First-principles data

According to DFT-HSE06, Cs2O8IBr [I-4m2, tetragonal] has an electron band mass of 0.76 m_e.

At the rVV10 level, a sheet of ScTl5S4 [C2/m] (2 layers) shows an electron band mass of 0.36 m_e.

At the DFT (LDA) level, PtZr2S6 [C2/m, monoclinic] shows an electron band mass of 0.96 m_e.

At the DFT-r2SCAN level, Sr2NaO6At [Fm-3m, cubic] shows an electron band mass of 0.47 m_e.